We ran HISS on N on O's site in amorphous In-Zn oxide (In:Zn = 5:1) (at an O site originally bonded to In at 2.04 Å, In at 2.07 Å, In at 2.11 Å) (remark: a learned potential made the glass; not checked against measurements, and a related check on crystals missed; one site in one model; includes a lasting rearrangement of the glass) and found that its E_CBM - E(1+/1-) is 0.18 eV. When an ordered monolayer of the alcohol C18H38O (R-OH → RO* + ½ H2, R = octadecyl) on bare Cu(100) (5.26 molecules per nm², 2 per cell) is calculated with BEEF-vdW on rev-vdW-DF2 geometries (remark: not checked against measurements), the grafting energy per molecule from the vapour onto the ungrafted surface (favourable when negative) is -1.15 eV and the work function of the unfunctionalized surface is 4.74 eV. We ran rev-vdW-DF2 + harmonic transition-state theory on inward diffusion of O at the Si-terminated Mo3Si(110) surface (the most weakly bound atom of an adsorbed layer of 10.3 O atoms/nm² (7 per cell), with the others left on the surface, from its most stable site on the surface to that up to 2.15 Å deep) (remark: not checked against measurements) and found that its decimal logarithm of the rate constant k in reciprocal seconds at 200 °C is -8.7, its decimal logarithm of the rate constant k in reciprocal seconds at 300 °C is -4.9 and its decimal logarithm of the rate constant k in reciprocal seconds at 400 °C is -2.3. We ran HSE06 + transition-state theory with r2SCAN prefactors on interstitial H in amorphous In-La oxide (In:La = 5:1) (mean over sites) (remark: a learned potential made the glass; not checked against measurements) and found that its order of magnitude (log10) of the per-second rate at which the proton moves to another O by its lowest-barrier hop at 100 °C, charge state +1 is 4.9, its order of magnitude (log10) of the per-second rate at which the proton moves to another O by its lowest-barrier hop at 250 °C, charge state +1 is 7.2 and its order of magnitude (log10) of the per-second rate at which the proton moves to another O by its lowest-barrier hop at 400 °C, charge state +1 is 8.5. We ran r2SCAN on perfect 60° dislocation with an interstitial Ni at its core, in Si (Fd-3m) (Burgers vector 1/2⟨110⟩, line along ⟨110⟩, glide plane (111), core structure: glide set, with a 5/7 ring and its core atoms paired along the line, one defect per 15.4 Å of line) (remark: this method missed its lab check) and found that its defect–dislocation binding energy at EF = EV + 0.21 eV, positive for attraction is 0.48 eV and its defect–dislocation binding energy at EF = EV + 0.34 eV, positive for attraction is 0.48 eV. When P on Si's site in Si2ON2 (Cmc21) is calculated with r2SCAN with HSE06 band edges (remark: an unsure finite-size correction; such peaks were too low in GaN; this method missed its lab check on levels), the luminescence peak if a centre of charge -3 captures a hole radiatively is 4.17 eV. We ran all-electron r2SCAN ΔSCF on r2SCAN+rVV10 geometries on an N atom (bonded to 2 C) of gaseous imidazole (molecule in vacuo) and found that its nitrogen 1s core-electron binding energy shift (ΔCEBE) from N bonded to 3 H in gaseous NH3 is -1.18 eV. When the C–Be complex (C_i–Be_C) in diamond (C) (energetically preferred configuration in each charge state) is calculated with r2SCAN (remark: the spin is unsure), the trace of the relaxation volume tensor for q = -2, EF at the VBM is 14.0 Å^3, the ΔV_rel (q = -2, EF = EC) is 12.3 Å^3, the biaxial strain coefficient of the defect formation energy ((001) plane, tensile positive), lowest value over all orientations, charge state -2, Fermi energy at the valence-band edge is -1063 meV/%, the maximum dE_f/dε over defect orientations for biaxial tensile strain in the (001) plane, q = -2, EF at the VBM is -384 meV/%, the strain derivative of the defect formation energy for uniaxial stress along [110] (tensile strain positive), charge state -2, EF at the VBM, minimum over defect orientations is -543 meV/% and the max ∂E_form/∂ε for [110] uniaxial stress, tension positive, maximum taken over orientations, charge state q = -2, εF = VBM is -164 meV/%.